First-principles data

We ran DFT (PBEsol) on Mg₃RuC₄ (Immm, no. 71) and found that its near-Fermi-level density of states (DOS, window half-width ≈ 0.2 eV) is 0.381 states/eV per atom.